First-principles data

| Crystal | Space group | Case | Method | Remark | Distance between P and its nearest neighbor Al in the +3 charge state [Å] |
|---|---|---|---|---|---|
| ordered AlSb0.125As0.875 | F-43m, #216 | P interstitial, ordered alloy | HSE | the guest may have taken a host atom's site | 2.42 |